{"compound": "Ho2Ge2O7 pyrogermanate", "method": "r²SCAN", "E_f [eV atom⁻¹]": -2.88}
{"compound": "Y2CoRu", "space_group": "#225", "method": "r²SCAN", "E_f [eV atom⁻¹]": -0.20}
{"compound": "Y4C7", "space_group": "#14", "method": "r²SCAN", "E_f [eV atom⁻¹]": -0.45}
{"compound": "orthorhombic gadolinium pyrosilicate", "space_group": "#62", "method": "r²SCAN", "E_f [eV atom⁻¹]": -3.44}